Simulation summary

1. C3H3N7O3 in P-1: r²SCAN+D3(BJ) directionally averaged hole effective mass (harmonic mean) 3.968 m_e
2. SbTeSe4 in C2/m: r²SCAN+D3(BJ) density of states within about 0.4 eV of the Fermi energy 0.315 states/eV per atom, E − E(P2/m ordering) -1.744 meV/atom